DFT results

With transition-state theory on HSE06-D3(BJ)//r²SCAN+rVV10, we obtain for the reaction O-H* + SiH(NMe2)3 → O-SiH(NMe2)2* + HNMe2 (first ligand exchange) on chlorinated α-Al₂O₃(0001) with surface densities of 5.1 nm⁻² terminal Cl and 5.1 nm⁻² bridging OH (surface cell area 1.37 nm²) (remark: r2SCAN+rVV10 missed its lab check on barriers) a lg(k/s⁻¹), intermediate → TS, at 100 °C of -25.1, a lg(k/s⁻¹), intermediate → TS, at 200 °C of -17.0, a lg(k/s⁻¹), intermediate → TS, at 300 °C of -11.7 and a lg(k/s⁻¹), intermediate → TS, at 400 °C of -8.0.